First-principles data

compound  symmetry  system  functional  result  experimental value
Zr15ReO32  P1  -  r2SCAN meta-GGA  density 6.34 g/cm³; energy above competing phases 46 meV/atom; cohesive energy 7.39 eV/atom  -
Pr3Ni4As4  Immm  -  r2SCAN meta-GGA  density 7.84 g/cm³; energy above competing phases 35 meV/atom; states at Fermi level 0.40 per eV per atom  -
sigma-AlNb2  -  -  r²SCAN+rVV10  density 6.94 g/cm³; energy above competing phases -59 meV/atom; cohesive energy 6.11 eV/atom; states at Fermi level 0.61 per eV per atom  density = 6.9 g/cm³
AlSiTe  R-3m  -  r²SCAN+rVV10  density 3.73 g/cm³; energy above competing phases 0 meV/atom; cohesive energy 3.98 eV/atom  -
yttrium iron zirconium oxide (Y17FeZr6O36)  P1  -  r2SCAN meta-GGA  density 5.20 g/cm³; energy above competing phases 125 meV/atom; cohesive energy 7.14 eV/atom  -
intermetallic ThWSn2  Pnma  -  r²SCAN+rVV10  density 11.07 g/cm³; energy above competing phases 455 meV/atom; cohesive energy 5.43 eV/atom; states at Fermi level 0.80 per eV per atom  -
thallium zinc gallium oxide (TlZn3GaO6)  R3m  -  r2SCAN meta-GGA  density 7.05 g/cm³; energy above competing phases 28 meV/atom; cohesive energy 3.93 eV/atom  -
hafnium iridium boride (Hf3Ir5B2)  P4/mbm  -  r²SCAN+rVV10  density 17.65 g/cm³; energy above competing phases 85 meV/atom; cohesive energy 7.96 eV/atom; states at Fermi level 0.24 per eV per atom  -
indium zirconium nitride (InZr4N3)  P63/mmc  -  DFT (PBEsol)  density 7.54 g/cm³; energy above competing phases -9 meV/atom; states at Fermi level 0.26 per eV per atom  -
scandium indium nitride (ScIn3N4)  Cm  -  r2SCAN meta-GGA  density 6.05 g/cm³; energy above competing phases 80 meV/atom; cohesive energy 4.34 eV/atom  -
Zr2BN  I41/amd  -  r2SCAN meta-GGA  density 6.48 g/cm³; energy above competing phases 83 meV/atom; cohesive energy 6.92 eV/atom; states at Fermi level 0.24 per eV per atom  -
lutetium aluminum tungsten oxide (Lu17Al6WO36)  P1  -  PBE0  density 8.73 g/cm³; energy above competing phases 79 meV/atom  -
Hf20VAg3Sn12  P-31m  -  DFT (PBEsol)  density 12.12 g/cm³; energy above competing phases 37 meV/atom; states at Fermi level 0.72 per eV per atom  -
NaKSiF6  Pnma  -  r²SCAN+rVV10  density 2.90 g/cm³; energy above competing phases 8 meV/atom; cohesive energy 4.77 eV/atom  -
gadolinium hafnium nitride (GdHfN2)  R-3m  -  r2SCAN meta-GGA  density 11.47 g/cm³; energy above competing phases -28 meV/atom; cohesive energy 6.89 eV/atom; states at Fermi level 0.24 per eV per atom  -
Y6Mg5Sn  Cmmm  -  r2SCAN meta-GGA  density 3.94 g/cm³; energy above competing phases 25 meV/atom; cohesive energy 3.30 eV/atom; states at Fermi level 0.88 per eV per atom  -
Ta3Nb2  I4/mmm  -  optB86b-vdW  density 13.57 g/cm³; energy above competing phases 4 meV/atom; states at Fermi level 1.38 per eV per atom  -
La7Ta8VO8N16  P1  -  HSE06 hybrid DFT  density 8.94 g/cm³; energy above competing phases 92 meV/atom  -
scandium antimonide (Sc5Sb3)  P63/mcm  -  r2SCAN meta-GGA  density 5.35 g/cm³; energy above competing phases 10 meV/atom; cohesive energy 4.43 eV/atom; states at Fermi level 0.61 per eV per atom  -
cadmium indium chromium sulfide (CdInCrS4)  Imma  -  r²SCAN+rVV10  density 4.59 g/cm³; energy above competing phases 23 meV/atom; cohesive energy 3.76 eV/atom  -
manganese iron germanide (Mn3FeGe2)  Amm2  -  r²SCAN+rVV10  density 7.41 g/cm³; energy above competing phases 84 meV/atom; cohesive energy 4.02 eV/atom; states at Fermi level 0.44 per eV per atom  -
silver bismuth gallium selenide (Ag18Bi5GaSe18)  P3  no spin  r²SCAN+rVV10  density 7.32 g/cm³; cohesive energy 3.09 eV/atom  -
Ca2Cl3F  C2/c  -  r²SCAN+rVV10  density 2.69 g/cm³; cohesive energy 4.67 eV/atom  -
strontium cadmium antimonide (SrCd2Sb2)  P-3m1  -  r²SCAN+rVV10  density 6.11 g/cm³; energy above competing phases -60 meV/atom; cohesive energy 2.68 eV/atom  -